Simulation summary

Formula	Symmetry	Functional	Result
Ba3CaIr2O9	P-3m1, no. 164	DFT (r2SCAN)	rms displacement at 298 K (O, c) 0.092 Å; rms displacement at 298 K (O, perpendicular to c) 0.092 Å
RbLuSe2	R-3m	r²SCAN+rVV10	rms displacement at 298 K (Rb, c) 0.112 Å; rms displacement at 298 K (Rb, perpendicular to c) 0.131 Å; rms displacement at 298 K (Lu, c) 0.096 Å; rms displacement at 298 K (Lu, perpendicular to c) 0.088 Å; rms displacement at 298 K (Se, c) 0.093 Å; rms displacement at 298 K (Se, perpendicular to c) 0.093 Å
MgMn(CO3)2	R-3, no. 148	r²SCAN+U	rms displacement at 298 K (O, c) 0.098 Å; rms displacement at 298 K (O, perpendicular to c) 0.079 Å
CuP4Se4I	Cmce, no. 64	r²SCAN+rVV10	rms displacement at 298 K (Cu, a) 0.122 Å; rms displacement at 298 K (Cu, b) 0.163 Å; rms displacement at 298 K (Cu, c) 0.117 Å; rms displacement at 298 K (P, a) 0.107 Å; rms displacement at 298 K (P, b) 0.153 Å; rms displacement at 298 K (P, c) 0.124 Å
La3BiO7	Cmcm	DFT (r2SCAN)	rms displacement at 298 K (O, a) 0.110 Å; rms displacement at 298 K (O, b) 0.125 Å; rms displacement at 298 K (O, c) 0.088 Å
Ca2Pt3O8	R-3m, no. 166	DFT (r2SCAN)	rms displacement at 298 K (Ca, c) 0.087 Å; rms displacement at 298 K (Ca, perpendicular to c) 0.077 Å; rms displacement at 298 K (Pt, c) 0.076 Å; rms displacement at 298 K (Pt, perpendicular to c) 0.055 Å; rms displacement at 298 K (O, c) 0.088 Å; rms displacement at 298 K (O, perpendicular to c) 0.076 Å
LaCuIn	P-62m	DFT (r2SCAN)	rms displacement at 298 K (La, c) 0.100 Å; rms displacement at 298 K (La, perpendicular to c) 0.097 Å; rms displacement at 298 K (Cu, c) 0.113 Å; rms displacement at 298 K (Cu, perpendicular to c) 0.114 Å; rms displacement at 298 K (In, c) 0.098 Å; rms displacement at 298 K (In, perpendicular to c) 0.095 Å
InMoO4	C2/c, no. 15	r²SCAN+U	rms displacement at 298 K (O, a) 0.085 Å; rms displacement at 298 K (O, b) 0.083 Å; rms displacement at 298 K (O, c) 0.082 Å
chromium difluoride dioxide (CrO2F2)	P21/c, no. 14	r²SCAN+rVV10	rms displacement at 298 K (F, a) 0.146 Å; rms displacement at 298 K (F, b) 0.135 Å; rms displacement at 298 K (F, c) 0.114 Å
vivianite-type Ni3(PO4)2·8H2O	-	r²SCAN+U+rVV10	rms displacement at 298 K (P, a) 0.069 Å; rms displacement at 298 K (P, b) 0.082 Å; rms displacement at 298 K (P, c) 0.067 Å; rms displacement at 298 K (O, a) 0.101 Å; rms displacement at 298 K (O, b) 0.100 Å; rms displacement at 298 K (O, c) 0.093 Å
Cu2SiTe3	Cc	r²SCAN+rVV10	rms displacement at 298 K (Cu, a) 0.126 Å; rms displacement at 298 K (Cu, b) 0.123 Å; rms displacement at 298 K (Cu, c) 0.126 Å; rms displacement at 298 K (Si, a) 0.097 Å; rms displacement at 298 K (Si, b) 0.099 Å; rms displacement at 298 K (Si, c) 0.101 Å
AlCrO3	R-3, no. 148	r²SCAN+U	rms displacement at 298 K (Al, c) 0.056 Å; rms displacement at 298 K (Al, perpendicular to c) 0.054 Å; rms displacement at 298 K (Cr, c) 0.050 Å; rms displacement at 298 K (Cr, perpendicular to c) 0.050 Å; rms displacement at 298 K (O, c) 0.062 Å; rms displacement at 298 K (O, perpendicular to c) 0.058 Å
Mg2Ge3O8	C2/m, no. 12	DFT (r2SCAN)	rms displacement at 298 K (Mg, a) 0.070 Å; rms displacement at 298 K (Mg, b) 0.069 Å; rms displacement at 298 K (Mg, c) 0.081 Å; rms displacement at 298 K (Ge, a) 0.066 Å; rms displacement at 298 K (Ge, b) 0.054 Å; rms displacement at 298 K (Ge, c) 0.057 Å
Sr2CdAs2	Cmc21	r²SCAN+rVV10	rms displacement at 298 K (As, a) 0.088 Å; rms displacement at 298 K (As, b) 0.098 Å; rms displacement at 298 K (As, c) 0.112 Å
LaGaOSe2	Pca21, no. 29	DFT (r2SCAN)	rms displacement at 298 K (La, a) 0.077 Å; rms displacement at 298 K (La, b) 0.087 Å; rms displacement at 298 K (La, c) 0.077 Å; rms displacement at 298 K (Ga, a) 0.106 Å; rms displacement at 298 K (Ga, b) 0.090 Å; rms displacement at 298 K (Ga, c) 0.101 Å
SrPdF4	I4/mcm, no. 140	DFT (r2SCAN)	rms displacement at 298 K (Sr, c) 0.099 Å; rms displacement at 298 K (Sr, perpendicular to c) 0.091 Å; rms displacement at 298 K (Pd, c) 0.082 Å; rms displacement at 298 K (Pd, perpendicular to c) 0.090 Å; rms displacement at 298 K (F, c) 0.116 Å; rms displacement at 298 K (F, perpendicular to c) 0.119 Å